Calculated properties

Compound	Space group	Case	Theory	Result
TaRe2B	Pnma	-	r²SCAN, with independent particles	film's extinction coefficient k at 365 nm 3.27; film's refractive index n at 365 nm 3.76
YScO2Se	No. 156	temperature: 300, mass of: Sc, mass: 88.9	Boltzmann equation in the hybrid HSE06, with Sc's mass set to 88.9	mean lattice thermal conductivity at 300 K by the Boltzmann equation in HSE06, with one element's mass changed 6.22 W/(m K); lattice thermal conductivity in its best direction at 300 K by the Boltzmann equation in HSE06, with one element's mass changed 6.22 W/(m K); lattice thermal conductivity in its worst direction at 300 K by the Boltzmann equation in HSE06, with one element's mass changed 6.22 W/(m K); ratio of the best direction's lattice thermal conductivity to the worst's at 300 K by the Boltzmann equation in HSE06, with one element's mass changed 1.00; mean lattice thermal conductivity with one isotope of each element at 300 K by the Boltzmann equation in HSE06, with one element's mass changed 6.28 W/(m K); mean width of the phonons, as a share of their frequency, at 300 K by the Boltzmann equation in HSE06, with one element's mass changed 2.86 %
SiPF7	No. 198	-	r2SCAN	bulk modulus 6 GPa
zinc-blende GaAs	F-43m	-	r²SCAN+rVV10	net magnetic moment 0.00 μB/atom
SnS	P213	temperature: 300, bands: hse06, carriers: holes, doping: 19	phonons at Γ and the response to a field (r²SCAN+rVV10)	static permittivity, as AMSET was given it 20.0; polar phonon's effective energy 31 meV
TiMoRe2	No. 123	-	r²SCAN, from the optical spectrum	plasma energy of the free electrons 5.42 eV
Ca3Sc4O8	No. 63	-	r2SCAN	formation energy -3.37 eV/atom
VTc2Si	No. 123	-	PBEsol	density 8.75 g/cm³; energy above competing phases 73 meV/atom; states at Fermi level 0.57 per eV per atom
MgRhIn	Fdd2	-	r2SCAN	density 7.83 g/cm³; energy above competing phases 64 meV/atom; cohesive energy 3.63 eV/atom; states at Fermi level 0.23 per eV per atom
Cu3Ta7O19	No. 176	-	r2SCAN	theoretical band gap 1.40 eV
AlMoO3	P63/mmc	-	r²SCAN+U	net magnetic moment 0.00 μB/atom
tetragonal lead tetrafluorostannate	-	-	HSE06 with spin-orbit coupling	excess of the least direct gap over the band gap by HSE06 with spin-orbit coupling 0.12 eV; narrowing of HSE06's band gap by spin-orbit coupling 0.11 eV